crystal & system & method & remark & energy relative to the polar orthorhombic Pca2_1 film [meV per formula unit] \\
\hline
antipolar orthorhombic (Pbca) HfO2 with Ce on 6.25% of the cation sites & clamped to the polar phase's (111) plane at +2% biaxial strain, in its own lowest orientation, one quasi-random Hf30Ce2O64 cell & HSE06 on r²SCAN+rVV10 geometries & not checked against measurements & -2.7 \\
Sr-doped polar orthorhombic ZrO2 (Pca2₁) with Sr on 3.12% of cation sites and charge-compensating vacancies on 1.56% of O sites & clamped to the polar phase's (111) plane at +2% biaxial strain, in its own lowest orientation, one quasi-random Zr31SrO63 cell & DFT (LDA) & not checked against measurements & 0.0 \\
t-Hf0.5Zr0.5O2:Sc (P42/nmc) with 6.25% Sc on the cation sublattice and 1.56% charge-compensating V_O on the O sublattice & clamped to the polar phase's (111) plane at +2% biaxial strain, in its own lowest orientation, one quasi-random Hf15Zr15Sc2O63 cell & DFT (LDA) & the same calculation in r2SCAN+rVV10 missed its lab check; the tetragonal cell is distorted, and is tetragonal only on average & 7.1 \\
Y-doped polar orthorhombic Hf0.5Zr0.5O2 (Pca2₁) with Y on 6.25% of cation sites and charge-compensating vacancies on 1.56% of O sites & clamped to the polar phase's (001) plane at +1% biaxial strain, in its own lowest orientation, one quasi-random Hf15Zr15Y2O63 cell & r²SCAN+rVV10 & not checked against measurements & -5.5 \\
t-Hf0.5Zr0.5O2:La (P42/nmc) with 6.25% La on the cation sublattice and 1.56% charge-compensating V_O on the O sublattice & clamped to the polar phase's (111) plane at 0% biaxial strain, in its own lowest orientation, one quasi-random Hf15Zr15La2O63 cell & r²SCAN+rVV10 & this method missed its lab check; the tetragonal cell is distorted, and is tetragonal only on average & 17.4 \\
Al-doped monoclinic HfO2 (P21/c) with Al on 6.25% of cation sites and charge-compensating vacancies on 1.56% of O sites & clamped to the polar phase's (001) plane at +1% biaxial strain, in its own lowest orientation, one quasi-random Hf30Al2O63 cell & DFT (PBEsol) & not checked against measurements & -55.5 \\
polar orthorhombic (Pca21) HfO2 with Sr on 3.12% of the cation sites and compensating vacancies on 1.56% of the O sites & clamped to the polar phase's (111) plane at +3% biaxial strain, in its own lowest orientation, one quasi-random Hf31SrO63 cell & r²SCAN+rVV10 & not checked against measurements & 0.0 \\
Ti:HfO2 in the non-polar Pbcn phase, 6.25% Ti on cation sites & clamped to the polar phase's (111) plane at +1% biaxial strain, in its own lowest orientation, one quasi-random Hf30Ti2O64 cell & r²SCAN+rVV10 & not checked against measurements & 52.9 \\
Ba-doped polar orthorhombic HfO2 (Pca2₁) with Ba on 3.12% of cation sites and charge-compensating vacancies on 1.56% of O sites & clamped to the polar phase's (111) plane at -3% biaxial strain, in its own lowest orientation, one quasi-random Hf31BaO63 cell & r²SCAN+rVV10 & not checked against measurements & 0.0 \\
Mg-substituted Pbca Hf0.5Zr0.5O2 (antipolar orthorhombic), Mg/(all cations) = 3.12%, compensating O vacancy site fraction = 1.56% & clamped to the polar phase's (001) plane at -2% biaxial strain, in its own lowest orientation, one quasi-random Zr16Hf15MgO63 cell & DFT (LDA) & not checked against measurements & -44.5 \\
Sc-substituted Pbca ZrO2 (antipolar orthorhombic), Sc/(all cations) = 6.25%, compensating O vacancy site fraction = 1.56% & clamped to the polar phase's (001) plane at +3% biaxial strain, in its own lowest orientation, one quasi-random Zr30Sc2O63 cell & DFT (LDA) & not checked against measurements & -28.4 \\
Ti-doped antipolar orthorhombic Pbca ZrO2 with 6.25% of the cation sites occupied by Ti & clamped to the polar phase's (001) plane at +2% biaxial strain, in its own lowest orientation, one quasi-random Zr30Ti2O64 cell & DFT (LDA) & not checked against measurements & -15.6 \\